* bare Ru(0001), surface Ru atom (bonded to H and 9 Ru, and to C of the adsorbate; level with the adsorbate-free surface's top heavy atom; one of 2 alike) beside intact adsorbed C2H4, coverage 0.99 per nm²: RPBE ΔSCF on r²SCAN+rVV10 geometries ruthenium 3d5/2 electron binding energy below the Fermi level after calibration against a single experimental peak 279.76 eV, Ru 3d5/2 chemical shift referenced to the substrate's own Ru 3d5/2 line -0.24 eV
* amorphous SiO2 with 4.1 OH per nm², band of the Si-O stretch of OH bonded to Si (mixed with the motion of the slab's own bonds; 3 modes per cell) at the reacting site before the step O-H* + SiMe3Cl → O-SiMe3* + HCl, 1.5 nm² cell: r²SCAN+rVV10 (remark: one small patch, and a learned potential made the glass) mean length of the bonds involved in the stretch 1.618 angstrom, bond-projected interatomic force constant in Cartesian coordinates 28.5 eV/Å², proportion of the band due to the named motion 61 %
* gas-phase reaction InCl2(NHiPr) → InCl2(NH2) + propene: CCSD(T)//PBE0-D3(BJ) (remark: not checked against measurements) ΔH‡_298K for a single step 262.3 kJ/mol
* BF3 adsorbed on amorphous Si3N4 with 4.3 NH2 and 4.3 NH per nm², coverage 0.86 per nm², intact: r²SCAN+rVV10 (remark: one small patch, and a learned potential made the glass; the surface is metastable, as it has a lower form) total Bader charge summed over the adsorbate atoms, net of nuclear charge -0.13 e, vacuum level shift upon adsorption 0.91 eV
* HCHO on Al-terminated Al3Ta(110): rev-vdW-DF2 ΔE_ZPE upon adsorption 0.08 eV, q_Bader(ads) -1.54 e, work function change upon adsorption at one adsorbate per 1.4 nm² 0.02 eV, highest harmonic wavenumber of the adsorbate 2943 cm-1
* the reaction MoF5* + BH2* → MoF4* + BH2F* on Mo(110): r²SCAN+rVV10//rev-vdW-DF2 (remark: the same calculation in rev-vdW-DF2 missed its lab check; the saddle is only one stage's, and another may be higher; DFT didn't follow the whole path) Ea relative to separately adsorbed reactants 0.83 eV
* vapor-phase elimination of atomic Br from InF2Br to give InF2: PBE0-D3(BJ)//ωB97X-D3(BJ) (remark: not checked against measurements) bond dissociation energy at 0 K 3.08 eV
* gaseous Co(allyl)(CO)2⁻, doublet, anion of: (allyl)dicarbonylcobalt: ωB97X-D3(BJ) lowest Hirshfeld spin population among the carbonyl ligands -0.04, maximum Hirshfeld spin population on a single CO ligand 0.03
* a rearranged form of bare monoclinic HfO2(001), after replacing 2.8 O per nm² by S, 1.05 nm² cell: r²SCAN+rVV10 (remark: from a provisional projection) mean ICOHP per S–Hf bond, added S with 2 Hf neighbours -4.83 eV, mean ICOBI per S–Hf bond, added S with 2 Hf neighbours 0.88
* otherwise clean silicon (001)-2×1 surface with one antimony atom just beneath the site, reaction H* + H* → H2(g) (recombinative desorption) at neighbouring atoms of two dimers in one row (Si-H and Si-H), 2.36 nm² surface cell: rev-vdW-DF2//r²SCAN+rVV10 (remark: not checked against measurements) reaction energy ΔEr to the isolated products 1.73 eV, ΔE_rxn (adsorbed products, before desorption) 1.66 eV, energy required to desorb the gaseous product 0.07 eV
* amorphous Al2O3 with 7.2 OH per nm², C atom (bonded to 2 H, O and C) of intact adsorbed SiMe3(OEt), coverage 0.90 per nm²: HSE06 ΔSCF on r²SCAN+rVV10 geometries (remark: its lab check passed, but had no case like this; one small patch, and a learned potential made the glass; the surface is metastable, as it has a lower form) BE(C 1s) relative to E_vac of the surface prior to adsorption (single-line experimental calibration) 292.41 eV
* tetragonal perovskite barium metatitanate, Al replacing Ti (Al_Ti), μi = μi(pure element) for every species: rev-vdW-DF2 with HSE06 band edges (remark: the perfect host is probably unstable at 0 K; not checked against measurements) formation energy for EF in the middle of the band gap 2.15 eV, lowest-formation-energy charge state at midgap -1 e
* interstitial C near the interface of SiO2 on the polar faces of 4H-SiC, 0.7 Å into the 4H-SiC from interface 2, the C face, (000-1), of 4H-SiC against SiO2, bonded to 1 C + 3 Si at charge +2, bonded to 1 C + 1 H + 2 Si at charge -2: r2SCAN meta-GGA (remark: one site in one model; the defect moves or rebonds away from this site; its depth differs with its charge; the same calculation in HSE06 missed its lab check) effective U for charge state 0 1.23 eV, effective U for charge state -1 1.24 eV
* Si dangling bond (three Si back-bonds) near the interface of SiO2 on Si0.75Ge0.25(001) coherently strained to Si, 0.8 Å into the Si0.75Ge0.25 from interface 2, total charge 0, reaction: Si• + H2 → Si-H + H: r²SCAN+rVV10 (remark: one path at one site in one model; the released atom ends up bonded, not free; an end point may not be fully relaxed; the same calculation in HSE06 missed its lab check) activation barrier in the forward direction 1.07 eV
* polar orthorhombic (Pca21) Hf0.5Zr0.5O2 with Lu on 12.5% of the cation sites and Nb on 12.5% of the cation sites, stress-free, one quasi-random Hf12Zr12Lu4Nb4O64 cell: r²SCAN+rVV10 mean Born dynamical charge of Lu 3.92 e, mean Born dynamical charge of Hf 5.29 e, mean Born dynamical charge of Zr 5.38 e, mean Born dynamical charge of Nb 6.24 e, mean Born dynamical charge of O -2.64 e
* Al vacancy on Al-terminated L12 Al3Sc(110), bulk-truncated surface, most stable termination: r2SCAN meta-GGA (remark: this method missed its lab check on pure metals' adatoms) Em (∥ [001]) 0.81 eV, effective diffusion barrier along [001], formation energy plus migration barrier, stoichiometric crystal at 300 °C 1.22 eV, activation energy for migration across [001] 1.27 eV, sum of formation and migration energies for diffusion across [001], stoichiometric composition at 300 °C 1.68 eV